DFT results

crystal & symmetry & method & volume [Å³ per atom] \\
\hline
AgY2Li & #123 & DFT-LDA & 23 \\